Q: What does AM05 give for BaSr$_{2}$SnO (space group P4/mmm, #123)?
A: The V/N is 28.6 Å3/atom.

Q: What does r2SCAN meta-GGA give for the (11$\bar{2}$0) MnFe$_{3}$Co$_{3}$ surface (space group R3m, #160) (slab thickness = 6.1 Å)?
A: The density of electronic states g(E) within roughly 0.2 eV on either side of the Fermi level is 0.703 states/eV per atom, the degree of spin polarisation around E$_{F}$ is -62.98 % and the maximum local spin moment is 4.180 μ_B.

Task: estimate the HSE06 hybrid DFT result for the (001) Zr$_{2}$Sn surface (space group Pnma, #62) (slab thickness = 4.6 Å).
Answer: work function 4.21 eV

Q: What does r²SCAN+SOC give for ordered SrAg$_{2}$In$_{1.5}$Al$_{0.5}$ (space group P$\bar{4}$m2, #115)?
A: The density of electronic states g(E) within roughly 0.4 eV on either side of the Fermi level is 0.474 states/eV per atom.

Task: estimate the MACE-MPA-0 (machine-learned potential) result for the (11$\bar{2}$0) BaCeN$_{2}$ surface (space group P6$_{3}$/mmc, #194) (slab thickness = 5.5 Å).
Answer: surface energy per unit area 0.66 J m-2

Task: estimate the HSE06+D3(BJ) result for Bi replacing Te (site 1 of 2) in ordered InTe$_{0.5}$Se$_{0.25}$S$_{0.25}$ (space group R3m, #160) (on 1 of 8 sublattice sites).
Answer: calculated electronic gap between occupied and empty levels 0.000 eV

Task: estimate the OFR2 result for ScZrZn$_{2}$ (space group Fm$\bar{3}$m, #225) (remark: doubtful: it includes the strain energy of another functional's geometry).
Answer: E$_{form}$ -0.32 eV atom⁻¹

Q: What does SevenNet-0 (machine-learned potential) give for PtNi2Cu3 (space group P-6m2)?
A: The incompressibility is 173 GPa.

Task: estimate the OFR2 result for Al substituting for Sn (next to 3 Pd and 3 Rh) in La2Rh3PdSn2 (space group P3m1) (1 in 8) (remark: doubtful: it includes the strain energy of another functional's geometry).
Answer: ΔE$_{sub}$ -0.11 eV

Task: estimate the HSE06 hybrid DFT result for Rh$_{2}$Ir$_{5}$Pt (space group C222, #21).
Answer: longitudinal wave velocity of the polycrystalline aggregate 5.652 km/s, S-wave velocity of the polycrystalline material 3.264 km/s and θ$_{D}$ from the mean sound velocity 448.0 K

Q: What does HSE03 give for wolframite indium niobate?
A: The calculated VBM–CBM gap is 4.61 eV.

Task: estimate the r²SCAN+rVV10 result for the (11$\bar{2}$0) CoCu$_{3}$Al$_{6}$ surface (space group P3m1, #156) (slab thickness = 4.1 Å).
Answer: surface energy per unit area 1.65 J m-2

Task: estimate the HSE06+D3(BJ) result for the neutral Ti self-interstitial in titanium dibromide (TiBr$_{2}$) (space group C2/m, #12) (36-atom host supercell) (remark: doubtful).
Answer: calculated electronic gap between occupied and empty levels 0.955 eV

Task: estimate the r2SCAN meta-GGA result for AsS$_{2}$ (space group P2$_{1}$, #4) (remark: doubtful: it includes the strain energy of another functional's geometry).
Answer: E$_{form}$ -0.14 eV atom⁻¹

Q: What does MACE-MPA-0 (machine-learned potential) give for Mn3Ir2Se8 (space group C2/m) (remark: not the ground state)?
A: The θ$_{D}$ from the mean sound velocity is 176.9 K.

Task: estimate the DFT (PBEsol) result for the (001) AgCuO$_{2}$ surface (space group P2$_{1}$/c, #14) (slab thickness = 7.2 Å).
Answer: work function 5.49 eV